Simulation summary

With DFT-PBEsol, we obtain for a 3-atom Pd nanocluster on the (101) face of α-cristobalite SiO₂ carrying 2.4 Me3SiO groups/nm² and 2.4 OH groups/nm² (without surface reaction) (remark: the same calculation in r2SCAN+rVV10 missed its lab check; may include a change of the surface itself; an atom lies within the surface; rests on an intact structure that is metastable against reacting with the surface; the flat form isn't level) a total energy difference, heaped or upright configuration minus flat-lying configuration of 0.24 eV.
With DFT-PBEsol, we obtain for Nb6 cluster adsorbed on clean TiC(100) (without surface reaction) (remark: the same calculation in r2SCAN+rVV10 missed its lab check) a total energy difference, heaped or upright configuration minus flat-lying configuration of 1.06 eV.
Calculations on the Zn cluster of 6 atoms on the hydroxylated α-Al₂O₃(0001) surface, with 15.3 bridging OH per nm² (without surface reaction) with r2SCAN+rVV10 (remark: this method missed its lab check; the flat form isn't level) yield a total energy difference, heaped or upright configuration minus flat-lying configuration of -0.18 eV.
With HSE06+D3(BJ)//r2SCAN+rVV10, we obtain for a 6-atom Re cluster on monolayer MoTe2 (unreacted with the surface) (remark: the same calculation in r2SCAN+rVV10 missed its lab check; rests on an intact structure that is metastable against reacting with the surface; the program warned about an electronic state) a total energy difference, heaped or upright configuration minus flat-lying configuration of -3.06 eV.
Calculations on an adsorbed iridium cluster of 4 atoms on clean monoclinic ZrO₂(1̄11) (without surface reaction) with rev-vdW-DF2 (remark: the same calculation in r2SCAN+rVV10 missed its lab check) yield a total energy difference, heaped or upright configuration minus flat-lying configuration of -0.30 eV.
Calculations on a cluster of 4 Ti atoms on bare CoSi₂(111) ending in Si-Co-Si (without surface reaction) with RPBE (remark: the same calculation in r2SCAN+rVV10 missed its lab check; the flat form isn't level) yield a total energy difference, heaped or upright configuration minus flat-lying configuration of 3.95 eV.
With DFT-PBEsol, we obtain for a 5-atom Co cluster on hydroxylated monoclinic HfO₂(1̄11), with 2.3 terminal OH and 2.3 bridging OH per nm² (without surface reaction) (remark: the same calculation in r2SCAN+rVV10 missed its lab check) a total energy difference, heaped or upright configuration minus flat-lying configuration of -0.34 eV.
With r2SCAN+rVV10, we obtain for Mn_6/1T-HfS₂ (monolayer) (without surface reaction) (remark: this method missed its lab check; the flat form isn't level) a total energy difference, heaped or upright configuration minus flat-lying configuration of -0.55 eV.